Simulation summary

| Formula | System | Theory | Remark | Zr 4d share of the extra electron's orbital in the rearranged anion [%] | Zr 5s share of the extra electron's orbital in the rearranged anion [%] | Share of the extra electron's orbital in the rearranged anion that lies outside the free atoms' occupied shells [%] | Root-mean-square radius of the extra electron's orbital in the rearranged anion [Å] |
|---|---|---|---|---|---|---|---|
| gaseous ZrEtCl2 | name: dichloro(ethyl)zirconium | ωB97M-V//ωB97X-D3(BJ) | a ground state's spin is unsure | 63 | 33 | 4 | 2.0 |